According to r2SCAN meta-GGA, Fe₂Ni₆Ge (C2/m) has an iron 3d occupation number per atom of 6.6, a barycentre of the filled part of the Fe 3d band referenced to the Fermi energy of -3.53 eV, a nickel 3d occupation number per atom of 8.8, a barycentre of the filled part of the Ni 3d band referenced to the Fermi energy of -2.38 eV, a germanium 4s occupation number per atom of 1.5 and a barycentre of the filled part of the Ge 4s band referenced to the Fermi energy of -10.15 eV. According to r2SCAN meta-GGA, ZrAuZnGa (Pmmm) has a gallium 4s occupation number per atom of 1.3, a barycentre of the filled part of the Ga 4s band referenced to the Fermi energy of -6.32 eV, a gallium 4p occupation number per atom of 2.6 and a barycentre of the filled part of the Ga 4p band referenced to the Fermi energy of -3.04 eV. According to r2SCAN+rVV10, RbYbS₂ (R3̄m) has a magnetic moment of 0.00 μB/atom. At the HSE06 hybrid DFT level, AgSc(SeO₄)₂ (R3̄) shows a theoretical minimum direct energy gap of 4.84 eV and a theoretical band-gap energy (incl. SOC) of 4.56 eV.